r2SCAN run on Ca3Au4Sn2 in C2/m finished: elastic constant (C46) = -6.9 GPa
r²SCAN+U run on InAlW2O8 in P-3m1 finished: elastic constant (C11) = 140 GPa, elastic constant (C12) = 62.8 GPa, elastic constant (C13) = 18.8 GPa, elastic constant (C33) = 36.2 GPa, elastic constant (C44) = 21.9 GPa, elastic constant (C14) = -1.7 GPa
r2SCAN run on La2Pd3AgP4 in P-4m2 finished: elastic constant (C11) = 176 GPa, elastic constant (C12) = 90.1 GPa, elastic constant (C13) = 91.7 GPa, elastic constant (C33) = 181 GPa, elastic constant (C44) = 54.7 GPa, elastic constant (C66) = 35.1 GPa
r²SCAN+rVV10 run on K2Pb3(CO3)3F2 in P63/mmc finished: elastic constant (C11) = 108 GPa, elastic constant (C12) = 59.6 GPa, elastic constant (C13) = 25.3 GPa, elastic constant (C33) = 80.5 GPa, elastic constant (C44) = 15.4 GPa
r2SCAN run on Sc6As3SeS2 in C2/m finished: elastic constant (C44) = 87.4 GPa, elastic constant (C55) = 54.8 GPa, elastic constant (C66) = 52.2 GPa, elastic constant (C15) = 16.9 GPa, elastic constant (C25) = -8.1 GPa, elastic constant (C35) = -6.0 GPa
r2SCAN run on Ba2Pd2Ag in Immm finished: elastic constant (C11) = 84.3 GPa, elastic constant (C12) = 44.6 GPa, elastic constant (C13) = 32.3 GPa, elastic constant (C22) = 70.2 GPa, elastic constant (C23) = 30.9 GPa, elastic constant (C33) = 76.6 GPa
r2SCAN run on PtAu2Ga6 in Immm finished: elastic constant (C44) = 25.4 GPa, elastic constant (C55) = 11.8 GPa, elastic constant (C66) = 27.6 GPa
r2SCAN run on Hg7P6Br4 in P21/c finished: elastic constant (C46) = 0.8 GPa
r²SCAN+rVV10 run on Cs4SnO4 in P21/c finished: elastic constant (C46) = 0.0 GPa
r2SCAN run on Ca8Mg2Cu in C2/m finished: elastic constant (C46) = 2.7 GPa
r2SCAN run on Mg13Ag3 in P-6m2 finished: elastic constant (C11) = 84.5 GPa, elastic constant (C12) = 34.8 GPa, elastic constant (C13) = 23.7 GPa, elastic constant (C33) = 107 GPa, elastic constant (C44) = 31.9 GPa
r²SCAN+rVV10 run on C8H24Ge4MnN2S10 in I-4 finished: elastic constant (C16) = 0.3 GPa